Calculated properties

a-InGaZnO₄ obtained at a quenching rate of 270 K ps⁻¹, O atom (bonded to 1 In and 2 Ga; 3.53 Å from the defect) at interstitial H (charge +1; as a hydroxyl; nearest metals Ga at 2.3 Å, In at 2.5 Å, Ga at 2.5 Å, Zn at 2.6 Å and Ga at 2.7 Å)
functional: HSE06 on r2SCAN geometries
remark: such values missed their lab check; a learned potential made the glass
quadrupole coupling C_Q of ¹⁷O: 5.92 MHz